Ni on In's site at the perfect screw dislocation in InP (F-43m) (Burgers vector 1/2⟨110⟩, line along ⟨110⟩, core structure: glide set, reconstructed with a double period, one defect per 16.7 Å of line) was studied in HSE06 on r2SCAN geometries (remark: the same calculation in r2SCAN missed its lab check in Si), where its defect–dislocation binding energy at E_F = E_V + 0.55 eV, positive for attraction equals 1.00 eV and its defect–dislocation binding energy at E_F = E_V + 1.25 eV, positive for attraction equals 0.22 eV.

Within HSE06 on r2SCAN geometries, Si on C's site at the Si core of the 90° Shockley partial in SiC (F-43m) (Burgers vector 1/6⟨112⟩, line along ⟨110⟩, glide plane (111), core structure: glide set, with the double-period reconstruction, one defect per 12.3 Å of line) (remark: the same calculation in r2SCAN missed its lab check in Si) is found to have a dislocation binding energy of the defect with charge 0, positive if attractive of 2.34 eV.

A vacancy on the As sublattice at the As core of the vacancy-type Frank partial in gallium arsenide (GaAs) (F-43m) (b = 1/3⟨111⟩, ξ = ⟨110⟩, SF plane (111), best core geometry from the search, supercell length 16.0 Å per defect along the line) was studied in DFT (r2SCAN) (remark: this method missed its lab check in Si; includes the potential of a charged line, which depends on the cell; may include the metastable core's own relaxation), where its dislocation binding energy of the defect with charge +1, positive if attractive equals 2.93 eV and its dislocation binding energy of the defect with charge -1, positive if attractive equals 2.88 eV.

Within HSE06 on r2SCAN geometries, substitutional Mn on the Si site at the 30° Shockley partial dislocation in silicon (Si) (Fd-3m) (Burgers vector 1/6⟨112⟩, line along ⟨110⟩, glide plane (111), core structure: glide set, with its core atoms paired along the line, one defect per 15.4 Å of line) (remark: the same calculation in r2SCAN missed its lab check) is found to have a defect–dislocation binding energy at E_F = E_V + 0.16 eV, positive for attraction of 0.93 eV and a defect–dislocation binding energy at E_F = E_V + 1.11 eV, positive for attraction of 1.05 eV.